Computed values

When dissociative electron capture by gaseous BH2(AsH3) to form the BH2⁻ anion and neutral AsH3 is calculated with B2GP-PLYP-D3(BJ)//ωB97X-D3(BJ) (remark: not checked against measurements; a ground state's spin is unsure; the neutral has a lower form), the thermochemical threshold energy at 0 K is 0.87 eV.
When gaseous BMe2(OAc)⁻ (doublet, anion of: (acetato)dimethylborane) is calculated with ωB97X-D3(BJ) (remark: the ion is at best metastable), the Hirshfeld charge on the B atom is 0.11 e, the Hirshfeld charge on each methyl ligand is -0.21 e, the Hirshfeld charge on the acetato ligand is -0.69 e, the Hirshfeld spin population on the B atom is 0.02, the Hirshfeld spin population on each methyl ligand is 0.02 and the Hirshfeld spin population on the acetato ligand is 0.95.
When gaseous Si(CH3)2(N(CH3)2)(OSi(OSiH3)3) is calculated with ωB97X-D3(BJ), the dipole moment is 2.49 D.
When RuO4 adsorbed on a full inhibitor layer of pivalic acid (bound by tBuCOOH → C5H9O2* + ½ H2; 3.8 per nm²), less one molecule per cell, on pristine Ru(0001) (in-plane cell area 1.57 nm², pressure of the gas 10 Pa) is calculated with transition-state theory on optB88-vdW//r2SCAN+rVV10 (remark: not checked against measurements; the inhibitors move aside, over an unknown barrier; with estimated vibrations), the log10 of the equilibrium fractional coverage by the intact molecule, ignoring reactions (250 °C) is 0.0.
When an inhibitor layer of butyltrihydroxysilane (bound by Si(nBu)(OH)3 → SiC4H11O3* + ½ H2) on pristine Cu(111) (1.48 nm² periodic slab model) is calculated with optB88-vdW//r2SCAN+rVV10 (remark: r2SCAN+rVV10 missed its lab check on layers' densities and losses), the reaction energy per added molecule (from 0 to 0.7 per nm²) is -0.90 eV, the reaction energy per added molecule (from 0.7 to 1.3 per nm²) is -1.32 eV, the reaction energy per added molecule (from 1.3 to 2 per nm²) is -1.51 eV, the reaction energy per added molecule (from 2 to 2.7 per nm²) is -1.19 eV, the reaction energy per added molecule (from 2.7 to 3.4 per nm²) is -1.65 eV and the reaction energy per added molecule (from 3.4 to 4 per nm²) is -1.37 eV.
When a hydrogen interstitial neighboring an aluminum dopant on a silicon site in alpha-quartz silicon dioxide (P3221, trigonal) (charge -1, spin 1/2, about C1 symmetry, nucleus: O with 1 Si at 1.57 Å and 1 Al at 1.73 Å, 2.42 Å from the atom with the most spin) is calculated with r2SCAN on HSE06 geometries (remark: this charge is never the stable one; in a test radical the isotropic part was over 25% off the all-electron value), the isotropic ¹⁷O hyperfine coupling a is -12.9 MHz and the axial ¹⁷O hyperfine coupling b (A∥ = a + 2b) is -6.23 MHz.
We ran GGA-PBEsol on Al0.75Sc0.25N:As (wurtzite, 8.33% of anion sites substituted) (σ = 0, single SQS configuration, Al36Sc12N44As4) (remark: the same calculation in r2SCAN+rVV10 missed its lab check) and found that its optical permittivity perpendicular to c is 6.03 and its optical permittivity along c is 6.63.
When a phosphorus dopant on an oxygen site in IGZO (P2/m, monoclinic) (row-ordered Ga/Zn, q = +2, S = 1/2, O site coordinated by 2 Ga and 2 Zn (mean distance 2.03 Å), approximately C1 symmetry) is calculated with r2SCAN on HSE06 geometries (remark: this charge is never the stable one), the net spin on all the Ga atoms is 0.04 electrons, the net spin on all the In atoms is 0.01 electrons, the net spin on all the O atoms is 0.36 electrons, the net spin on all the P atoms is 0.47 electrons and the net spin on all the Zn atoms is 0.12 electrons.
When gaseous Si(CF3)F (name: fluoro(trifluoromethyl)silicon) is calculated with ωB97M-V//ωB97X-D3(BJ) (remark: not checked against measurements), the vertical ionization energy is 10.27 eV, the adiabatic ionization energy is 9.69 eV, the vertical electron affinity is 1.07 eV and the anion vertical detachment energy is 1.43 eV.
We ran r²SCAN on shear displacement of 1/2[110] across the (001) slip plane in cadmium selenide (F-43m, cubic) (interlayer distance across the slip plane: 1.53 Å) (remark: not checked against measurements) and found that its unstable stacking fault energy (also relaxed sideways) is 1032 mJ/m² and its fraction of the slip at the energy's maximum (also relaxed sideways) is 0.5.
When gaseous WFCl3⁻ (quartet, anion of: trichlorofluorotungsten) is calculated with B2GP-PLYP-D3(BJ)//ωB97X-D3(BJ) (remark: the doublet is spin-contaminated, so the true gap may differ much), the electronic energy of the doublet relative to the quartet is 0.34 eV.
When one CO molecule in amorphous hydrogenated silicon carbonitride (a-SiCN:H) containing 39 at.% hydrogen (Si36N22C28H54 model) (at the migration bottleneck of one glass model, centred 1.87 Å from the nearest atom before gas insertion, tightest contact 2.17 Å from guest C to host H) is calculated with PBE0-D3(BJ) on r2SCAN+rVV10 geometries (remark: not checked against measurements; the glass is a bond-switching model; for the intact gas, which may also react with the glass; the gas only turns or shifts at the saddle), the barrier to permeation (highest point of the easiest path through the glass, relative to the free gas) is 0.31 eV and the barrier to diffusion (highest point of the easiest path through the glass, relative to the lowest site) is 0.50 eV.
We ran rev-vdW-DF2 on the reaction Rh(acac)(cod)* → Rh(cyclo[CH2CH2CHCHCH2CHCHCH])(acac)* + H* on Rh(111) precovered with 5.1 H per nm² (1.57 nm² cell, acac: acetylacetonate, cod: 1,5-cyclooctadiene) (remark: this method missed its lab check on clean surfaces' barriers; any barrier to entering the layer is left out) and found that its energy of the transition state relative to the gas-phase reactant is -1.74 eV.
We ran PBE0-D3(BJ)/SMD//B3LYP-D4 on F⁻-promoted Ge–Si bond hydrolysis of the SiGe cluster model GeH2(SiH3)-SiH3 in water (3 additional explicit water molecules, 1 M etchant, direct pathway without adduct formation) (remark: this method missed its lab check; in ωB97M-V/SMD it lies below a neighboring minimum, so is no barrier from that side) and found that its Gibbs energy of the second transition state relative to the separated reactants (2 H transfers, 25 °C) is 157.7 kJ/mol.
We ran r²SCAN on an O atom (bonded to 2 In and 2 Zn; 3.40 Å from the defect) at interstitial H (charge +1; as a hydroxyl; nearest metals Zn at 2.3 Å, Zn at 2.6 Å, Zn at 2.7 Å, In at 2.8 Å and In at 2.8 Å) in amorphous indium gallium zinc oxide with an atomic ratio of In:Ga:Zn = 4:2:3 (remark: not checked against measurements; a learned potential made the glass; without the cell's charged background, about 0.2 eV higher per unit of positive charge; with the core hole its sign may differ) and found that its initial-state O 1s binding-energy shift (relative to its element's mean in the defect-free film) is -0.34 eV and its initial-state O 1s binding-energy shift (relative to the same atom without the defect) is 0.02 eV.
We ran PBEsol on rescaled r2SCAN geometries on the bound N–vacancy pair, with the vacancy on the Pd site, in palladium silicide (P-62m, hexagonal) (lowest-energy Pd site) (remark: not checked against measurements) and found that its log10 of the vacancies per host atom needed to trap half of the N (100 °C) is -7.0, its log10 of the vacancies per host atom needed to trap half of the N (400 °C) is -4.1 and its log10 of the vacancies per host atom needed to trap half of the N (800 °C) is -2.8.
We ran r²SCAN on In2O3 (cubic, Ia-3) with a substitutional Cl content of 9.5×10²⁰/cm³ (2.08% of O lattice sites) (periodic charge-neutral doping, pristine r2SCAN lattice constants, SOC not included) (remark: the same calculation in HSE06 missed its lab check) and found that its Fermi level above the valence band edge is 2.861 eV, its rise of the absorption edge is 1.228 eV, its optical effective mass of the electrons is 0.392 m_e and its unscreened plasma energy is 1.83 eV.
We ran RPA@PBEsol//r2SCAN+rVV10 on HfCl4/O-terminated TiN(111), the O filling every site of the would-be next N layer (undissociated, 1.08 molecules/nm²) (remark: not checked against measurements; an idealized termination; at best metastable, as a reacted form is lower in r2SCAN+rVV10) and found that its adsorption energy (negative if bound) is -0.43 eV.
We ran RPBE//r2SCAN+rVV10 on the etch reaction ZrF4(s) + 3 iPrOH(g) → ZrF(OiPr)3(g) + 3 HF(g) of ZrF4 (bulk) (C2/c) (remark: only r2SCAN+rVV10 has a lab check's verdict) and found that its overall reaction energy per atom removed is 1.94 eV.
When the band of the O-H stretch of hydrogen-bonded OH bonded to two Al (2 modes per cell) at the reacting site before the step O-H* + Hf(MeCp)2Me(OMe) → O-Hf(MeCp)2(OMe)* + CH4 on hydroxylated α-Al2O3(0001) with a bridging OH density of 15.3 nm⁻² (slab model with a cell area of 1.4 nm²) is calculated with GGA-PBEsol (remark: not checked against measurements; rough, from few k-points), the infrared intensity (per cell, summed over both in-plane directions) is 1400 km/mol.
When the gas-phase dissociative ionization e⁻ + GaMeCl → GaMe⁺ + Cl + 2 e⁻ is calculated with r2SCAN-D4//ωB97X-D3(BJ) (remark: not checked against measurements), the thermochemical threshold energy at 0 K is 10.89 eV.
We ran rev-vdW-DF2//r2SCAN+rVV10 on adsorbed HBr on fluorinated monoclinic-phase HfO2(001) with a bridging F density of 7.6 nm⁻² (undissociated, 0.95 molecules/nm²) (remark: not checked against measurements; one of several forms of this termination; the surface is metastable, as it has a lower form; at best metastable, as a reacted form is lower in r2SCAN+rVV10) and found that its adsorption energy (negative if bound) is -0.49 eV.
We ran r²SCAN on an O atom (bonded to 1 In and 3 Zn; 3.82 Å from the defect) at interstitial H (charge -1; as a hydroxyl; nearest metals Zn at 2.5 Å, In at 2.6 Å, In at 2.6 Å, Ga at 2.7 Å and Zn at 2.9 Å) in amorphous indium gallium zinc oxide with an atomic ratio of In:Ga:Zn = 5:1:6 (remark: not checked against measurements; a learned potential made the glass; it may ionize in a larger cell; metals trap two of the electrons, and in HSE06 such forms are almost never as stable as charge +1; without the cell's charged background, about 0.2 eV higher per unit of positive charge; with the core hole its sign may differ) and found that its initial-state O 1s binding-energy shift (relative to its element's mean in the defect-free film) is -0.06 eV and its initial-state O 1s binding-energy shift (relative to the same atom without the defect) is 0.12 eV.
We ran LAK on r2SCAN geometries on 4H-SiC (P63mc) with In on 6.25% of the C sites (3.0×10²¹ cm⁻³) (periodic array of neutral dopants, site beside 4 Si (hexagonal), at the undoped r2SCAN lattice, site symmetry 3m, no spin-orbit coupling) (remark: not checked against measurements; another form is close in energy, and other methods may prefer it) and found that its magnetic moment per dopant is 0.20 μB, its magnetic moment on In is 0.05 μB and its magnetic moment on In's neighbors is 0.03 μB.
When the gas-phase dissociation CoBr2 → CoBr + Br is calculated with B2GP-PLYP-D3(BJ)//ωB97X-D3(BJ) (remark: not checked against measurements; spin-contaminated; an electronic state is unsure), the bond dissociation energy at 0 K is 4.04 eV.
When an isolated pair of neutral Mg and Ru atoms (lowest electronic state found, head-on collision, by centre-of-mass energy) is calculated with scalar-relativistic Hartree-Fock (remark: not checked against measurements), the distance of closest approach (at 1000 eV) is 0.505 Å and the distance of closest approach (at 3000 eV) is 0.335 Å.
When the gas-phase abstraction pathway from CoCl2 + CH3 to CoCl + CH3Cl is calculated with ωB97M-V//ωB97X-D3(BJ) (remark: this method missed its lab check on transition metals' reaction enthalpies), the reaction enthalpy at 298 K is 36.4 kJ/mol, the Gibbs energy of reaction at 100 °C and 1 bar is 37.2 kJ/mol, the Gibbs energy of reaction at 200 °C and 1 bar is 37.3 kJ/mol, the Gibbs energy of reaction at 300 °C and 1 bar is 37.7 kJ/mol and the Gibbs energy of reaction at 400 °C and 1 bar is 38.2 kJ/mol.
We ran LC-ωPBE-D3(BJ)/SMD//B3LYP-D4 with no outer waters and a literature proton hydration energy on the aqueous equilibrium [ZrCl(OH)3(H2O)2] ⇌ [ZrCl(OH)4(H2O)]⁻ + H⁺ (remark: the same calculation in ωB97M-V/SMD missed its lab check; the method's mean absolute error on like measurements is 4.1 log units) and found that its pKa at 25 °C is 9.1.
We ran DD-RSH-CAM on Cr on Al's site in MgAl2O4 spinel (Fd-3m) (remark: this method missed its lab check on levels) and found that its zero phonon line (hole capture at charge -1) is 7.21 eV, its relaxation energy (hole capture at charge -1) is 1.92 eV, its mean phonon energy (hole capture at charge -1) is 67 meV, its lower bound on the Huang Rhys factor (hole capture at charge -1) is 28.5, its classical barrier to nonradiative capture (hole capture at charge -1) is 3.62 eV and its emission peak if radiative (hole capture at charge -1) is 5.28 eV.
We ran transition-state theory on r2SCAN+rVV10 on the etch step (*Ge)(*GeH)2GeH + HF(g) + H2O(g) → (*Ge)(*GeH)2GeF + H2(g) + H2O(g) (HF replacing H, with H2O as the proton's relay) on (110)-oriented germanium in which every top surface atom carries one H atom (lateral cell size: 1.36 nm²) (remark: this method missed its lab check on barriers) and found that its log10 of the rate constant of crossing the barrier in s⁻¹ (from the adsorbed state, 25 °C) is -11.0, its log10 of the rate constant of crossing the barrier in s⁻¹ (from the adsorbed state, 250 °C) is -1.7 and its log10 of the rate constant of crossing the barrier in s⁻¹ (from the adsorbed state, 600 °C) is 3.3.
We ran optB88-vdW//rev-vdW-DF2 on Cl-covered W(110) surface (atomic Cl adlayer) (periodic surface cell of 1.14 square nanometres) and found that its mean formation energy per adsorbate (0.9 per nm², against Cl2(g)) is -2.82 eV, its mean formation energy per adsorbate (3.5 per nm², against Cl2(g)) is -2.87 eV, its mean formation energy per adsorbate (5.3 per nm², against Cl2(g)) is -2.82 eV, its mean formation energy per adsorbate (7.0 per nm², against Cl2(g)) is -2.67 eV, its mean formation energy per adsorbate (8.8 per nm², against Cl2(g)) is -2.59 eV and its mean formation energy per adsorbate (10.5 per nm², against Cl2(g)) is -2.45 eV.
We ran ωB97M-V//PBE0-D3(BJ) on the gas-phase reaction AlH2(nPr) → AlH3 + propene (remark: this method missed its lab check; the saddle lies below the separated products) and found that its activation enthalpy at 298 K (one step) is 105.4 kJ/mol, its Gibbs energy of activation at 298 K and 1 bar (one step) is 111 kJ/mol, its Gibbs energy of activation at 500 K and 1 bar (one step) is 114 kJ/mol and its Gibbs energy of activation at 700 K and 1 bar (one step) is 117 kJ/mol.